{"compound": "RuIrNi2Al4", "space_group": "#25", "method": "AM05", "average volume per atom [Å³ per atom]": 12.5}
{"compound": "Mg5ZnO6", "space_group": "#187", "system": "at p = 4 GPa", "method": "rigid-ion Morse (force field)", "average volume per atom [Å³ per atom]": 10.9}